Calculated properties

Within LDA, a 2D sheet of tungsten ditelluride is found to have an electron affinity of 3.17 eV.

TaAs2 (C2/m) was studied in PBE, where its volume equals 18.3 Å³ per atom.

ordered In$_{0.5}$Al$_{0.25}$Ga$_{0.25}$P$_{0.5}$As$_{0.5}$ (Pm) (1 + 1 superlattice) was studied in RPBE, where its mean electron effective mass equals 0.05 electron masses.

Within LDA, La2SbF2Br (P4mm) (remark: doubtful: it includes the strain energy of another functional's geometry) is found to have a formation energy of -2.77 eV per atom.

Within PBE, GaAlAs2 (Pmc21) is found to have a calculated band gap of 1.01 eV.

Within r2SCAN, a 2D sheet of Bi$_2$SeTe$_2$ (two layers, parallel, Te over Se) (remark: doubtful) is found to have an ionization potential of 5.99 eV.

Within PBE+D3(BJ), a 2D sheet of thallium(I) oxide (two layers, turned 180°, Tl over a deeper Tl) is found to have an electron affinity of 3.79 eV.

Within revPBE+D3(BJ), SrSeO3 (P21/m) (remark: doubtful) is found to have a mean electron effective mass of 1.24 electron masses.

Within r²SCAN+D3(BJ), Ti$_2$AgLi (P4mm) is found to have a formation energy of 0.00 eV per atom.

SnPtSSeTe$_2$ (P3m1) (2 + 2 superlattice) was studied in PBE+D3(BJ), where its density equals 7.895 g/cm³, its mean distance to the nearest neighbour equals 2.683 Å, its lattice constant a equals 3.919 Å, its lattice constant c equals 21.51 Å, its mean distance from Pt to its 6 nearest neighbours equals 2.596 Å and its mean distance from Sn to its 6 nearest neighbours equals 2.826 Å.

WSiGe (P4/mmm) (1 + 1 superlattice) was studied in SevenNet-0 (machine-learned potential), where its formation energy equals -0.17 eV per atom.

PdFePtNi (Pmmm) was studied in EAM (force field), where its volume equals 12.9 Å³ per atom.